- Bi$_{4}$PdRh [P2/m]: PET-MAD-S 1.6 (machine-learned potential) (remark: doubtful: the cell and its end members may not have kept one structure) enthalpy of mixing ΔH$_{mix}$ from the I4/mmm end members Bi$_{2}$Pd and Bi$_{2}$Rh 1.095 meV/atom